Calculated properties

MACE-MPA-0 (machine-learned potential) predicts that orthorhombic Ag₂CuAlSn (Fmm2, No. 42) (remark: doubtful: it includes the strain energy of another functional's geometry) has an energy of mixing ΔE_mix (reference states: Ag₂CuSn₂ and Ag₂CuAl₂, both in space group I4/mmm) of 64.64 meV atom⁻¹.